{"formula": "sphalerite-type GaN with Li and Ta occupying 16.7% and 16.7% of the cation sublattice, respectively", "case": "fully relaxed, single Ga32Li8Ta8N48 SQS", "xc": "r2SCAN+rVV10", "N effective coordination number": 3.8, "mean N bond length [Å]": 1.959}
{"formula": "nonpolar layered hexagonal Al0.67Sc0.33N with its layers held flat and hafnium substituting for 2.08% of the cations and carbon for 2.08% of the anions", "case": "fully relaxed, single Al31Sc16HfCN47 SQS", "xc": "r2SCAN+rVV10", "N effective coordination number": 4.6, "mean N bond length [Å]": 2.021, "C effective coordination number": 4.9, "mean C bond length [Å]": 2.011}
{"formula": "sphalerite-type GaN with Mg and Ge occupying 16.7% and 16.7% of the cation sublattice, respectively", "case": "fully relaxed, single Ga32Mg8Ge8N48 SQS", "xc": "r2SCAN+rVV10", "N effective coordination number": 3.9, "mean N bond length [Å]": 1.943}
{"formula": "nonpolar layered hexagonal Al0.67Sc0.33N with its layers held flat and hafnium substituting for 4.17% of the cations and carbon for 4.17% of the anions", "case": "fully relaxed, single Al30Sc16Hf2C2N46 SQS", "xc": "r2SCAN+rVV10", "N effective coordination number": 4.5, "mean N bond length [Å]": 2.025, "C effective coordination number": 4.8, "mean C bond length [Å]": 2.046}
{"formula": "sphalerite-type GaN with Sr and Ge occupying 8.33% and 8.33% of the cation sublattice, respectively", "case": "fully relaxed, single Ga40Sr4Ge4N48 SQS", "xc": "r2SCAN+rVV10", "N effective coordination number": 3.7, "mean N bond length [Å]": 1.948}
{"formula": "layered hexagonal (held flat) Al0.75Sc0.25N with Zr on 6.25% of the cation sites and compensating vacancies on 2.08% of the cation sites", "case": "clamped to the wurtzite phase's (0001) plane at +1% biaxial strain, one quasi-random Al32Sc12Zr3N48 cell", "xc": "r2SCAN+rVV10", "N effective coordination number": 3.8, "mean N bond length [Å]": 1.936}
{"formula": "zinc blende GaN with Be on 16.7% of the cation sites and Ge on 16.7% of the cation sites", "case": "stress-free, one quasi-random Ga32Be8Ge8N48 cell", "xc": "r2SCAN+rVV10", "N effective coordination number": 3.9, "mean N bond length [Å]": 1.898}